Calculated properties

## SnAuBa, (11-20)-cut slab, thickness ~12 Å, Ge replacing the outermost Sn atoms
DFT-HSE06 results
calculated bandgap: 0.00 eV